Computed values

With HSE06 on r²SCAN geometries, we obtain for an O atom (bonded to 3 In and 1 Ga at 2.10 to 2.25 Å) in amorphous In-Ga mixed oxide with a molar In-to-Ga ratio of 3:1 (no defects, quench #8) (remark: such values missed their lab check; a learned potential made the glass) a quadrupole coupling C_Q of ¹⁷O of 2.09 MHz. Calculations on 4H-SiC(000-1) with one H on each top C atom, after adsorbing 6.1 H per nm² (periodic surface cell, 0.98 nm² in area) with r²SCAN+rVV10 (remark: a rebuilt layer, which a real surface needn't reach; on the hexagonally stacked one of this polytype's two terraces; this method missed its lab check on level shifts) yield a shift of the vacuum level from the unmodified surface (against the potential deep in the slab) of 0.41 eV. With HSE06 ΔSCF on r²SCAN geometries, we obtain for the Y-Sr pair (Y(Zr)–Sr(Hf)) in ordered Hf0.5Zr0.5O2 (space group Pc, no. 7) (polar orthorhombic phase, Hf and Zr in alternate (001) planes, charge -1, atom: Sr with 8 O at 2.34 to 2.92 Å, part of the defect) (remark: such values missed their lab check, which had only other elements) a core-level Sr 3d binding-energy shift (relative to Sr on Hf's site at charge -2) of 1.25 eV. With HSE06 + one-dimensional multiphonon theory, we obtain for a Ge dopant on an Y site (Ge(Y)) in cubic Y2O3 (space group Ia-3, no. 206) (Y site in a shell of 6 O, mean radius 2.28 Å, charge states +1 and 0 with net moments of 0 μB and 1 μB respectively) (remark: one charge is never the lowest (negative U); the carrier changes its orbital on the way; one vibration describes it poorly; from an extrapolated curve; near or past the s-wave limit, so it only shows fast capture; such values missed their lab check badly, and real capture can be far faster) a direct multiphonon capture cross-section at 300 K (electron capture at charge +1) of 2e-13 cm², a direct multiphonon capture cross-section at 150 K (electron capture at charge +1) of 3.4e-13 cm², a direct multiphonon capture cross-section at 450 K (electron capture at charge +1) of 1.6e-13 cm², a direct multiphonon capture coefficient at 300 K (electron capture at charge +1) of 3.3e-06 cm³/s and an activation energy of the capture cross-section near 300 K (electron capture at charge +1) of -0.02 eV. Calculations on N on a lattice site (N(C)) in cubic diamond (C) (net spin moment: 0 μB for charge +1, 1 μB for charge 0) with HISS (remark: such values missed their lab check) yield a relaxation energy (charge +1, from the geometry of charge 0) of 1.52 eV, a Huang Rhys factor (charge +1, from the geometry of charge 0) of 15, an effective phonon energy (charge +1, along the +1/0 configuration coordinate) of 104 meV, a relaxation energy (charge 0, from the geometry of charge +1) of 1.74 eV, a Huang Rhys factor (charge 0, from the geometry of charge +1) of 20 and an effective phonon energy (charge 0, along the +1/0 configuration coordinate) of 88 meV. Calculations on Ru substituting for Ti at the coincidence interface of C54 TiSi2(001) with Ru(0001) (one solute atom per 0.79 nm², matched at 1:3 surface cells, rotated by 29.9°, Ru strained by 2% and 1.4%, with a the shortest axis and c the longest) with r²SCAN (remark: not checked against measurements; an idealized interface, with no sites tried inside the Ru; the conductor would break within itself first) yield a free-surface segregation energy from a substitutional site in bulk TiSi2 (negative if bound) (solute on the Ru fracture surface) of 2.43 eV. Calculations on a Rh dopant on an In site (Rh(In)) in Ga1 In1 O4 Zn1 (space group R3m, no. 160) (ordered model, q = 0, orientational average) with r²SCAN + T-matrix and Boltzmann transport (remark: this method missed its lab check; the real, disordered material conducts heat much less well) yield a threshold defect concentration (lowering the lattice thermal conductivity at 300 K by 10%) of 2.6e+20 cm⁻³. With DFT-LDA, we obtain for polar orthorhombic (Pca21) ZrO2 with Tm on 6.25% of the cation sites and compensating vacancies on 1.56% of the O sites (stress-free, one quasi-random Zr30Tm2O63 cell) (remark: not checked against measurements) a Hill bulk modulus of 222 GPa and a Hill shear modulus of 101 GPa. Calculations on the H-La pair (H(i)–La(Hf)) in hafnon (HfSiO4) (lowest formation energy configuration for each q) with DD-r²SCAN (remark: the supercell may bias an open shell's anisotropy; not checked against measurements) yield a lowest principal value of the elastic dipole (positive if it expands the crystal) (charge +2, Fermi level at the valence band top) of 26.3 eV, a middle principal value of the elastic dipole (positive if it expands the crystal) (charge +2, Fermi level at the valence band top) of 30.0 eV and a highest principal value of the elastic dipole (positive if it expands the crystal) (charge +2, Fermi level at the valence band top) of 41.5 eV. With DD-RSH-CAM, we obtain for an Au dopant on an Al site (Au(Al)) in Al3 N4 Y1 (space group Cm, no. 8) (ordered compound, not a random alloy, Wyckoff site 2a, 4 × N at d_avg = 1.96 Å) a distance from the Au atom to its nearest neighbour, N (charge -2) of 2.10 Å, a displacement of the Au atom from the lattice site (charge -2) of 0.62 Å, a distance from the Au atom to its nearest neighbour, N (charge -4) of 2.12 Å and a displacement of the Au atom from the lattice site (charge -4) of 0.65 Å. With GGA-PBEsol, we obtain for Co1 Fe1 (space group Pm-3m, no. 221) (tensile axis ∥ [111], all other σ_ij = 0) a magnetic moment (per 2-atom cell, at 12.5% tensile strain) of 4.56 μB, a magnetic moment (per 2-atom cell, at 15% tensile strain) of 4.58 μB and a magnetic moment (per 2-atom cell, at 17.5% tensile strain) of 4.59 μB. With r²SCAN+rVV10, we obtain for bare In0.5Ga0.5As(110) following chlorine adsorption, 16.5 × 10¹⁴ cm⁻² Cl added (periodic surface cell, 1.46 nm² in area) (remark: a rebuilt layer, which a real surface needn't reach; the alloy is an ordered stand-in) a mean Bader charge before the modification (surface As bonded to 2 Cl of the added atoms) of -0.66 e and a mean Bader charge after the modification (surface As bonded to 2 Cl of the added atoms) of 0.95 e.